DFT results

r²SCAN on HSE06 geometries run on rutile TiO2 in P42/mnm, Al on Ti's site, charge 0, spin 1/2, about C1 symmetry, nucleus: Ti with 6 O at 1.84 to 2.17 Å, 2.17 Å from the atom with the most spin finished: e²qQ/h of ⁴⁷Ti = -16.1 MHz, site spin magnetisation (Voronoi-cell integration) = -0.021 electrons